GeSi3O8 (P3), biaxially strained by -0.5% in the (0001) plane by r2SCAN → V/N 16 A^3/atom
NbP (I41md), biaxially strained by -2% in the (001) plane by PBE → V/N 16 A^3/atom